DFT results

Q: What does PBE0-D3(BJ)//ωB97X-D3(BJ) give for the gas-phase ligand exchange TiCpCl3 + BH3 → TiHCpCl2 + BH2Cl (remark: not checked against measurements)?
A: The reaction enthalpy at 298 K is 50.7 kJ/mol.

Task: estimate the optB88-vdW//rev-vdW-DF2 result for the reaction CHNH2* → NH2* + CH* on Mo/Si-terminated tetragonal MoSi2(110) (remark: not checked against measurements).
Answer: reaction energy (each species adsorbed separately) -1.46 eV